- otherwise clean GaN(10-10) surface, reaction Ga(CH3)3(g) + NH2* → NH(Ga(CH3)2)* + CH4(g) (exchange with a surface group; the two bonds swap partners) at a surface Ga atom, neighbouring N site occupied by H, cell area 1.32 nm²: r2SCAN+rVV10 (remark: the saddle covers only a later part of the step) Ga-N distance at the transition state (a bond that the reaction forms) 1.96 Å, C-H distance at the transition state (a bond that the reaction forms) 1.28 Å, Ga-C distance at the transition state (a bond that the reaction breaks) 3.86 Å, N-H distance at the transition state (a bond that the reaction breaks) 1.55 Å, lower bound on the transition state's imaginary frequency 898 cm-1